crystal	symmetry	theory	lowest optical phonon at the zone centre (negative if imaginary) [cm⁻¹]
Cs₂RbAsF₆	No. 225	DFT-PBEsol	-50.85